Simulation summary

At the r2SCAN+rVV10 level, C12H12FeO6 (No. 14) shows a me* of 0.93 m_e.
According to r²SCAN, Li2AuPS4 (No. 82) has a me* of 1.40 m_e.
At the r²SCAN level, Li2PbCdF8 (No. 65) shows a me* of 0.99 m_e.
According to r2SCAN+rVV10, K3LaEr2S6 (C2/m) has a me* of 0.61 m_e.
According to r2SCAN+rVV10, BaSrCl4 (No. 166) has a me* of 0.95 m_e.
According to r2SCAN+rVV10, lithium metaarsenite (No. 14) has a me* of 2.10 m_e.
At the r2SCAN+rVV10 level, Tl2TcCl6 (Fm-3m) shows a me* of 1.90 m_e.
At the r2SCAN+rVV10 level, C6H5FN2O4 (Pc) shows a me* of 5.00 m_e.
At the r²SCAN level, LiErO2 (No. 141) shows a me* of 0.47 m_e.
At the r2SCAN+rVV10 level, RbAgAl2Br8 (P-3) shows a me* of 0.37 m_e.
At the r²SCAN level, LaAs3O9 (C2221) shows a me* of 0.68 m_e.
According to r2SCAN+rVV10, Rb2Na2GeS4 (No. 15) has a me* of 0.42 m_e.
At the r²SCAN level, NaAg3O2 (Ibam) shows a me* of 1.10 m_e.
At the r2SCAN+rVV10 level, Pb3SeS2 (C2/c) shows a me* of 0.18 m_e.
According to r2SCAN+rVV10, RbTlCl2F2 (No. 63) has a me* of 0.62 m_e.
According to r2SCAN+rVV10, C16H16NO2Ru (P-1) has a me* of 26.00 m_e.